We ran SCAN on ordered Cs1.5Rb0.5PdH4 in P-4, no. 81 (remark: doubtful: it includes the strain energy of another functional's geometry) and found that its energy relative to the composition-weighted average of Cs2PdH4 and Rb2PdH4 in their P42/mnm forms is 2.733 meV per atom.